Calculations on Mg2O4Si [I-42d, No. 122] with HSE yield an ε∞ of 2.61, an optical refractive index of 1.62, an optical birefringence of 0.011, a reflectivity below the band gap of 0.055 and an optical polarizability of 6.46 Å³ per formula unit. As measured, Mg2O4Si (forsterite) has a refractive index of 1.67 (at 589 nm, single value for birefringent crystal). As measured, Mg2O4Si (forsterite, Pnma) has a size of the birefringence of 0.035 (at 589 nm, gamma minus alpha). With HSE, we obtain for CaO4Ru [I41/amd, No. 141] an ε∞ of 3.54, an optical refractive index of 1.88, an optical birefringence of 0.144, a reflectivity below the band gap of 0.094 and an optical polarizability of 9.68 Å³ per formula unit. With r²SCAN+U, we obtain for AgCoO2 [P63/mmc, No. 194] an ε∞ of 8.45, an ionic permittivity of 2.24, an optical refractive index of 2.91, an optical birefringence of 0.184, a reflectivity below the band gap of 0.238 and an optical polarizability of 7.42 Å³ per formula unit. Calculations on CaCuS2ScSe [Cmcm, No. 63] with r²SCAN yield an ε∞ of 7.32, an ionic permittivity of 12.4, an optical refractive index of 2.71, an optical birefringence of 0.333, a reflectivity below the band gap of 0.212 and an optical polarizability of 19.6 Å³ per formula unit.